* AlNbO4 (aluminium niobate) in Pbcn, (010) face, 5.6 Å film: revPBE calculated energy gap 3.8 eV
* MgBe3O4 in Cm, (010) surface, 7.1 Å film: PBE ⟨dNN⟩ 1.636 Å, geometric slab thickness excluding atomic radii 6.090 Å, shortest interatomic distance 1.534 Å
* L10 FeNi in P4/mmm, (110) surface, 5.2 Å film: PBE specific surface energy 2.4 J/m^2
* O3-potassium chromium disulfide(11-20), 7.2 Å film: PW91 (remark: doubtful: it includes the strain energy of another functional's geometry) specific surface energy 0.5 J/m^2
* TiTa intermetallic in Cmmm, (010) face, 4.6 Å film: PBEsol WF 4.1 eV
* hafnium zirconium vanadium hydride (HfZrV4H8) in I-4: PBE crystal density 6.867 g/cm^3, ⟨dNN⟩ 1.835 Å, lattice constant a 5.439 Å, c 7.871 Å, mean Hf–neighbor distance (8 nearest neighbors) 2.043 Å, mean Zr–neighbor distance (8 nearest neighbors) 2.062 Å
* SnGe2SeTe2 in P3m1, neutral Ge-on-Se antisite, 24-atom cell, from the pure elements: r²SCAN (remark: doubtful) E_f 1.6 eV
* Cu3Ni in Pm-3m: SevenNet-l3i5 (machine-learned potential) average volume per atom 12 Å³/atom